DFT results

The point defect Co_Ga in monoclinic Ga₂O₃ (charge +1, spin 1/2, on the Ga site with 6 O at a mean 2.00 Å, about Cs symmetry, nucleus: Co with 6 O at 1.84 to 1.95 Å, part of the defect and with the most spin) was studied in PBEsol on HSE06 geometries (remark: not checked against measurements), where its ⁵⁹Co NQCC equals -97.7 MHz. The reaction [C2H5S]* + HfCl4 → Cl* + [C2H5S]HfCl3* at a full inhibitor layer of ethanethiol (bound by EtSH → C2H5S* + ½ H2; 6.1 per nm²), less one molecule per cell, on bare W(110) (1.48 nm² cell, gas at 10 Pa) was studied in transition-state theory on rev-vdW-DF2//r²SCAN+rVV10 (remark: not checked against measurements; from a constrained structure, not a true saddle; the product can fall back, so it assumes a further step that takes 1 s; the separated products may be too high; the top may be a constrained point on the way into the layer; with estimated vibrations), where its log10 of the net rate per site in s⁻¹ at 150 °C, ignoring competing reactions equals -4.0, its log10 of the net rate per site in s⁻¹ at 250 °C, ignoring competing reactions equals -4.4 and its log10 of the net rate per site in s⁻¹ at 350 °C, ignoring competing reactions equals -5.9. Within harmonic transition-state theory on RPBE//rev-vdW-DF2, the elementary step Mo(C₂H₅)F₄* + * → MoF₄* + C₂H₅* on Mo(110) (remark: DFT didn't follow the whole path) is found to have a log10(kf/s⁻¹) at 200 °C of 11.7, a log10(kf/s⁻¹) at 300 °C of 12.0, a log10(kf/s⁻¹) at 400 °C of 12.2 and a log10 kb (s⁻¹ per site, unit coverages) at 300 °C of 5.7. An In atom (bonded to 5 O; 3.93 Å from the defect) at an O vacancy holding two H (charge 0; as two H on metals; the missing O was bonded to 1 In, 1 Ga and 2 Zn; nearest metals Ga at 1.9 Å, Zn at 2.1 Å, Zn at 2.1 Å, In at 2.4 Å and Zn at 3.3 Å) in amorphous In-Ga-Zn oxide (In:Ga:Zn = 2:1:3) was studied in LAK on r²SCAN geometries (remark: such values missed their lab check, which had only other elements; a learned potential made the glass), where its indium-115 quadrupolar coupling C_Q equals -302 MHz. the electron-induced heterolytic cleavage WF₅Cl → WF₄Cl⁺ + F⁻ in the gas phase was studied in CCSD(T)//ωB97X-D3(BJ) (remark: not checked against measurements; some of this molecule's thresholds have a large triples correction), where its thermodynamic energy threshold E_thr at 0 K equals 10.19 eV. Within PBE0-D3(BJ)//ωB97X-D3(BJ), the gas-phase dissociative electron attachment e⁻ + ZrCl3(Me-amd) → ZrCl2(Me-amd)⁻ + Cl (Me-amd: N,N'-dimethylacetamidinato) (remark: not checked against measurements; a ground state's spin is unsure) is found to have a thermodynamic energy threshold E_thr at 0 K of 4.28 eV. Within r²SCAN + Boltzmann transport with a constant mean free path, LiGe (I4₁/a) (cell and coordinates from the r²SCAN meta-GGA) (remark: not checked against measurements; its Fermi surface is small, so slight doping could change this greatly) is found to have a three-axis-averaged transverse orbital Δρ/ρ(0) at Bℓ = 100 T nm (ℓ the mean free path) of 3.4 %, a three-axis-averaged transverse orbital Δρ/ρ(0) at Bℓ = 1000 T nm (ℓ the mean free path) of 160 %, a longitudinal orbital magnetoresistance Δρ/ρ at Bℓ = 100 T nm, averaged over three axes of 1.3 % and a longitudinal orbital magnetoresistance Δρ/ρ at Bℓ = 1000 T nm, averaged over three axes of 22 %. A Zn atom (with a share of the trapped electrons; neighbours O at 1.96, 2.00 and 2.08 Å; nearest metal Zn at 2.58 Å; 5.12 Å from the defect) at interstitial H (charge -1; as a hydroxyl; nearest metals Zn at 2.5 Å, In at 2.5 Å, Zn at 2.6 Å, Zn at 2.6 Å and In at 2.7 Å) in a-InGaZnO (In:Ga:Zn = 1:1:4) was studied in LAK on r²SCAN geometries (remark: such values missed their lab check; a learned potential made the glass; it may ionize in a larger cell; metals trap two of the electrons, and in HSE06 such forms are almost never as stable as charge +1; includes a lasting rearrangement of the glass), where its C_Q (e²qQ/h) of ⁶⁷Zn equals 22.0 MHz and its asymmetry parameter η of the electric field gradient tensor equals 0.77. Within r²SCAN on r²SCAN+rVV10 geometries, one H2O molecule in organosilica glass (SiCOH) with Si:CH3 = 3:1 (model composition Si₃₀C₁₀O₅₅H₃₀) (min.-energy site, 1 cell, d(center–nearest atom) = 2.73 Å in pristine glass, min. contact d(H···O) = 2.15 Å) (remark: not checked against measurements; the glass is a bond-switching model) is found to have an E_sol (vs. free gas, < 0 if bound) of -0.39 eV. Within ωB97M-V//ωB97X-D3(BJ), the gas-phase dissociative ionization e⁻ + GaMe2(OiPr) → GaMe2⁺ + OiPr + 2 e⁻ (remark: not checked against measurements) is found to have a thermodynamic energy threshold E_thr at 0 K of 10.00 eV. Within r²SCAN+rVV10, the etch step (*O)3GeF + H2O(g) → (*O)2GeF(OH) + *OH (H2O breaking the Ge-O back bond; Ge in place of the reacting Si atom) on α-cristobalite SiO2(101) with 4.9 single silanols per nm² (1.63 nm² cell) is found to have a ZPE correction to the activation energy from the adsorbed state of -0.09 eV, a zero-point correction to the barrier measured from the separated reactants of 0.01 eV, a ZPE correction to the reactant adsorption energy of 0.1 eV and a change in zero-point energy from the separated reactants to the product of 0.10 eV. Within PBEsol ΔSCF on r²SCAN+rVV10 geometries, an N atom (bonded to C and N, and to Hf of the surface) of intact adsorbed 1,2,4-triazole on hydroxylated m-HfO₂(-111) with terminal and bridging OH coverages of 2.3 and 2.3 nm⁻² (adsorbed at an areal density of 0.76/nm²) (remark: its lab check passed, but had no case like this) is found to have a N 1s binding energy (referenced to the vacuum level of the adsorbate-free surface, calibrated to one measured line) of 405.49 eV. polar Pca2₁ ZrO₂ with cation-site fractions of 12.5% Y and 6.25% Mo (cell and ions relaxed to zero stress, single Zr₂₆Y₄Mo₂O₆₄ SQS cell, single-domain state, 1 along the long axis, 3 along P measured from the fluorite phase) was studied in r²SCAN+rVV10 (remark: not checked against measurements; uncertain, as one strain is very soft), where its d33 equals -3.5 pm/V, its d31 equals -5.0 pm/V, its d32 equals -3.2 pm/V, its d15 equals -4.3 pm/V and its d24 equals 9.2 pm/V. Within a collision-limit estimate on CCSD(T)//PBE0-D3(BJ), the gas-phase reaction WCl5(NMe3) → WCl5 + NMe3 (remark: not checked against measurements; spin-orbit coupling is treated only roughly) is found to have a log10(k∞,max/s⁻¹) at 200 °C of 6.7, a log10(k∞,max/s⁻¹) at 300 °C of 8.7 and a log10(k∞,max/s⁻¹) at 400 °C of 10.1. a Si dangling bond (backed by three N) with added Br near the interface of SiO2 on Si3N4 (2.0 Å deep in a-Si₃N₄, measured from interface 1) was studied in hybrid DFT (HSE06) (remark: one site in one model; shallow levels aren't counted; a lower structure may be missing), where its charge state stable throughout the band gap of amorphous Si₃N₄ equals 0.00 e. Ge_Ga-Li_Ga in wurtzite GaN (charge -1, Cs symmetry, local vibrational mode: the 2nd highest of 8, mostly of atoms other than the defect's Li) was studied in DFT (r2SCAN) (remark: may lie within the host's longitudinal optical band), where its kinetic energy distribution (KED) fraction for the more strongly contributing of 2 N atoms located 2.01 Å from the defect Li equals 0.26, its fraction of the mode's kinetic energy on an N atom 2.01 Å from the defect's Li (smaller fraction of 2 such atoms) equals 0.24, its normalized kinetic energy distribution (KED) weight in the mode for a neighboring N atom 2.02 Å away from the defect's Li equals 0.15 and its fractional contribution to the mode kinetic energy from a N atom in the neighbourhood of the defect equals 0.02. the gas-phase dissociation TaCl4(OSiMe3)⁻ → TaCl3(OSiMe3) + Cl⁻ was studied in ωB97M-V//ωB97X-D3(BJ) (remark: not checked against measurements), where its D(0 K) equals 2.59 eV. the reaction AlH3(N(CH3)3)* → AlH2(N(CH3)3)* + H* on Al-terminated θ-CuAl2(001) precovered with 2.2 acac per nm² (1.83 nm² cell, acac: acetylacetonate) was studied in rev-vdW-DF2 (remark: this method missed its lab check on clean surfaces' barriers; the surface itself rearranges; the layer rearranges into a higher form than its reference, and a lower one may exist; the layer has a lower arrangement that the search missed; the barrier may be too high, as the path starts above the reactants' lowest state), where its reaction barrier measured from the adsorbed reactant equals 1.25 eV. Within scalar-relativistic r²SCAN, a two-atom system of uncharged Y and Rh in free space (lowest-energy state found, with respect to the isolated atoms) (remark: not checked against measurements) is found to have an interaction energy at a separation of 1.3 Å of 37.71 eV, an interaction energy at a separation of 1.4 Å of 20.60 eV, an interaction energy at a separation of 1.5 Å of 9.881 eV, an interaction energy at a separation of 1.6 Å of 3.268 eV, an interaction energy at a separation of 1.8 Å of -3.016 eV and an interaction energy at a separation of 2 Å of -4.848 eV. Within PBEsol + dilute-defect thermodynamics, the point defect Ni_Si in Ni₂Si (Pnma) (remark: not checked against measurements) is found to have an effective defect formation energy in the stoichiometric compound at low temperature of 0.93 eV. Within ωB97M(2)//PBE0-D3(BJ), the gas-phase reaction Hf(NHtBu)(OMe)3 → Hf(NH2)(OMe)3 + Me2C=CH2 (remark: not checked against measurements) is found to have an enthalpy of activation at 298 K (one step) of 292.1 kJ/mol. Si(nPr)Cl3 adsorbed on Co(0001), with a full layer of H in fcc hollows (molecular adsorption, coverage 1.19 nm⁻²) was studied in rev-vdW-DF2 (remark: not checked against measurements), where its adsorption energy, negative when adsorption is favourable equals -0.55 eV. Within RPBE//rev-vdW-DF2, the reaction RuCp2* → Ru(Cp)* + (Cp)* on Ru(0001) precovered with 3.8 NH per nm² (1.59 nm² cell) (remark: the saddle is mainly another motion than the bond's breaking; it binds differently on the clean surface; the clean surface's value is doubtful) is found to have a transition-state destabilisation relative to the clean surface, both energies referenced to the gas (positive = less stable) of 0.85 eV. Within LAK on r²SCAN geometries, an H atom (neighbours Ga at 1.57 Å (which has 3 O), In at 2.06 Å (5 O); nearest O at 2.49 and 2.55 Å) at interstitial H (charge -1; as H on metal; nearest metals Ga at 1.6 Å, In at 2.1 Å, In at 2.7 Å, Zn at 3.3 Å and In at 3.4 Å) in InGaZnO₄ (amorphous) (remark: such values missed their lab check, which had only other elements; a learned potential made the glass; usually not the lowest form at this charge) is found to have a quadrupolar coupling C_Q(²H) of 0.087 MHz and an asymmetry parameter η of the electric field gradient tensor of 0.25.